DFT results

Crystal & System & Theory & Remark & Interatomic distance from the attacked B center to the leaving-group O [Å] & Separation between the B under attack and the incoming molecule's O [Å] & Distance of the transferred hydrogen atom from the molecule's oxygen atom [Å] & O(leaving)–H(transferred) distance [Å] \\
\hline
boron-doped amorphous silica (4 B per 15 Si, Si$_{30}$B$_8$O$_{72}$ supercell) & reaction B-O + H2O → B-OH + H-O of one molecule with one B-O bond, in the pre-reaction complex at a representative 1.36 Å B–O bond, attacked B coordinated by 3 O, leaving O by 1 B and 1 Si at 150° to the bond & r2SCAN+rVV10 & the glass is a bond-switching model & 1.41 & 1.70 & 0.98 & 3.31 \\
amorphous Si$_{28}$B$_6$P$_4$O$_{75}$ (BPSG, 3 B : 2 P : 14 Si) & reaction B-O + H2O → B-OH + H-O of one molecule with one B-O bond, in the pre-reaction complex at a representative 1.37 Å B–O bond, attacked B coordinated by 3 O, leaving O by 1 B and 1 Si at 138° to the bond & r2SCAN+rVV10 & the glass is a bond-switching model & 1.38 & 2.82 & 0.97 & 4.07 \\